First-principles data

Formula; Symmetry; System; Functional; Remark; Result
monoclinic (P21/c) HfO2 with Ce on 6.25% of the cation sites; -; stress-free, one quasi-random Hf30Ce2O64 cell; PBEsol; not checked against measurements; mean high-frequency relative permittivity 5.11
amorphous InGaZnO4 (cooled at 3 K/ps); -; "O atom (bonded to 1 Ga and 3 Zn; 2.89 Å from the defect) at an O vacancy holding one H (charge -1; as H on metal; the missing O was bonded to 1 Ga and 2 Zn; nearest metals Ga at 1.8 Å, Zn at 2.0 Å, Zn at 2.7 Å, Ga at 3.0 Å and Ga at 3.3 Å)"; r2SCAN; "such values missed their lab check; a learned potential made the glass; metals trap two of the electrons, and in HSE06 such forms are almost never as stable as charge +1; includes a lasting rearrangement of the glass"; "¹⁷O quadrupolar coupling constant C_Q 2.35 MHz; asymmetry parameter of the nuclear quadrupole interaction 0.87"
Mo_n cluster (n = 2) on silylated α-cristobalite SiO2(101) (OSiMe3 coverage 2.4 nm⁻², OH coverage 2.4 nm⁻²); -; unreacted with the surface; r2SCAN+rVV10; "this method missed its lab check; an atom lies within the surface; may include a change of the surface itself; rests on an intact structure that is metastable against reacting with the surface"; energy of the heaped or upright form less the flat-lying form -0.12 eV
amorphous indium gallium zinc oxide with an atomic ratio of In:Ga:Zn = 1:3:2; -; "Ga atom (bonded to 4 O; 3.61 Å from the defect) at an O vacancy (charge +2; the missing O was bonded to 2 In, 1 Ga and 1 Zn; nearest metals In at 2.1 Å, Ga at 2.2 Å, Zn at 2.5 Å, Zn at 3.6 Å and In at 3.6 Å)"; LAK on r2SCAN geometries; "such values missed their lab check; a learned potential made the glass"; ⁷¹Ga quadrupolar coupling constant C_Q 9.5 MHz
Si3N4 on the polar faces of Al0.25Ga0.75N; -; "N atom (bonded to 2 Si at 1.73 Å and 1 Ga at 1.91 Å; 3.7 Å from the defect's centre; 1.2 Å into the amorphous Si3N4 from the interface at the metal face (0001) of Al0.25Ga0.75N) at interstitial H (charge -1; 0.9 Å into the amorphous Si3N4 from the interface at the metal face (0001) of Al0.25Ga0.75N) in a stack"; r2SCAN ΔSCF on HSE06 geometries; "atoms' shifts narrowly missed their lab check; one small model of the interface; a bond of the stack has broken"; E_B(N 1s, with defect) − E_B(N 1s, same atom without defect) -0.18 eV
bare Ru(0001) surface; -; "reaction Ta(NMe2)5 → Ta(NMe2)4* + NMe2* (Ta(NMe2)5 = pentakis(dimethylamido)tantalum) at a full inhibitor layer of (dimethylamino)trimethylsilane (bound by SiMe3(NMe2) → SiC5H14N* + ½ H2; 1.9 per nm²), 1.57 nm² cell"; optB88-vdW//r2SCAN+rVV10; "not checked against measurements; a product has no bond to the surface, and might desorb; the inhibitors move aside, over an unknown barrier"; energy of the adsorbed products relative to the separated reactants 0.07 eV
2H-molybdenum(IV) sulfide; P63/mmc; Fe at the Mo position; DD-RSH-CAM; -; "shortest Fe–S bond length, q = 0 2.41 Å; off-centre displacement of the Fe atom at charge 0 0.02 Å; shortest Fe–S bond length, q = -1 2.41 Å; off-centre displacement of the Fe atom at charge -1 0.04 Å; shortest Fe–S bond length, q = -2 2.39 Å; off-centre displacement of the Fe atom at charge -2 0.01 Å"
iridium (Ir); Fm-3m; self-supporting film (orientation (110), thickness 0.68 nm), 5 atomic layers, with 9.5 O atoms/nm² adsorbed in an ordered layer on the top face, 300 K, current along [001]; PBEsol on rescaled r2SCAN geometries; not checked against measurements; "conductance per unit width in the ballistic limit 6.47 G₀/nm; ballistic conductance normalised to cross-sectional area 0.740 ×10¹⁵ S/m²; ratio of ballistic conductance per cross-sectional area to that of the bulk 0.359; relative conductivity σ/σ_bulk (constant-τ approximation, same τ for both) 0.151"
amorphous In-Ga-Zn oxide (In:Ga:Zn = 2:1:1); -; "O atom (bonded to 3 In; 3.72 Å from the defect) at an O vacancy (charge +2; the missing O was bonded to 2 In and 1 Ga; nearest metals In at 2.3 Å, Ga at 2.4 Å, In at 2.4 Å, In at 2.7 Å and Ga at 3.5 Å)"; LAK on r2SCAN geometries; "such values missed their lab check; a learned potential made the glass; includes a lasting rearrangement of the glass"; ¹⁷O quadrupolar coupling constant C_Q 3.43 MHz
dissociation of adsorbed SiH2CH3 into adsorbed SiHCH3 and H on the Co/Si-terminated CoSi2(110) surface; -; -; rev-vdW-DF2; not checked against measurements; reaction energy E_rxn, non-interacting separate adsorbates 0.00 eV
monoclinic zirconium oxide; P21/c; C at the O position, charge -1, spin 1/2, on the O site with 4 Zr at a mean 2.21 Å, about C1 symmetry, nucleus: Zr with 6 O at 2.07 to 2.32 Å and 1 C at 2.19 Å, 2.19 Å from the atom with the most spin; HSE06; this charge is never the stable one; f-electron spin density integrated over the atomic PAW sphere 0.001 electrons
interstitial Ba atom in organosilicate glass (SiCOH) with 25% CH2 bridges; -; charge +1, Fermi level at mid-gap, mean over cells' lowest sites; r2SCAN; "not checked against measurements; the glass is a bond-switching model"; "incorporation energy with respect to bulk Ba -0.56 eV; solution energy relative to a free barium atom -2.58 eV"